| Formula | Symmetry | Functional | Density [g/cm³] | Energy above competing phases [meV/atom] | Cohesive energy [eV/atom] |
|---|---|---|---|---|---|
| iridium trifluoride | R-3c | DFT (r2SCAN) | 8.56 | -52 | 3.97 |